First-principles data

r2SCAN run on Zr2TiInC in P4/mmm finished: E_f = -0.65 eV atom⁻¹
r2SCAN run on LaZrS3 in Cmcm finished: E_f = -2.18 eV atom⁻¹
r2SCAN+rVV10 run on monoclinic SnGe₃Se₄ in Pm, No. 6 finished: E_f = -0.27 eV atom⁻¹
r2SCAN run on rhombohedral Sc₄NiRh₂Pd in R3̄m, No. 166 finished: E_f = -0.86 eV atom⁻¹
r2SCAN run on rhombohedral Hf₂MoFe₃ in R3̄m, No. 166 finished: E_f = -0.15 eV atom⁻¹
r2SCAN+rVV10 run on triclinic C₁₀H₉Mo₂N₃O₈ in P1̄, No. 2 finished: E_f = -0.65 eV atom⁻¹
r2SCAN run on CaCuSn in Imm2 finished: E_f = -0.50 eV atom⁻¹
r2SCAN run on BaSrAg2Zn2 in P-3m1 finished: E_f = -0.26 eV atom⁻¹
r2SCAN run on hexagonal Sr₂LaAu₆ in P6/mmm, No. 191 finished: E_f = -0.81 eV atom⁻¹
r2SCAN run on monoclinic La₃PtSi₃ in C2/m, No. 12 finished: E_f = -0.98 eV atom⁻¹
r2SCAN run on tetragonal RhPt₆Sn in P4/mmm, No. 123 finished: E_f = -0.16 eV atom⁻¹
r2SCAN run on cubic TiTaZn₄ in F4̄3m, No. 216 finished: E_f = -0.17 eV atom⁻¹
r2SCAN run on monoclinic Eu₂GeO₅ in C2/c, No. 15 finished: E_f = -2.71 eV atom⁻¹
r2SCAN+U run on monoclinic MgMn₂V₄O₁₂ in C2, No. 5 finished: E_f = -2.38 eV atom⁻¹
r2SCAN run on tetragonal Zr₂MnNi₉ in P4/mmm, No. 123 finished: E_f = -0.32 eV atom⁻¹
r2SCAN+rVV10 run on monoclinic Ca₆Bi₂P in P2₁/c, No. 14 finished: E_f = -0.93 eV atom⁻¹